{"formula": "Ba3Mg2Cu2As4", "sg": "P-3m1", "xc": "r2SCAN", "remark": "without LO-TO splitting", "highest zone-center phonon frequency [cm-1]": 290}
{"formula": "NaAgAl2S4", "sg": "I-4", "case": "+2% biaxial strain parallel to (001), zero out-of-plane strain", "xc": "HSE06", "calculated band gap [eV]": 3.42}
{"formula": "CaRuSn", "sg": "P4/nmm", "xc": "PBEsol", "density of states within about 0.2 eV of the Fermi level [states/eV per atom]": 0.407, "shear modulus (Hill average) [GPa]": 30.23, "Young's modulus (Hill average) [GPa]": 77.56, "elastic constant C11 [GPa]": 116.9, "elastic constant C12 [GPa]": 42.32, "elastic constant C13 [GPa]": 34.11}
{"formula": "Ag2LaZn3", "sg": "P6/mmm", "xc": "LDA", "calculated band gap [eV]": 0.00}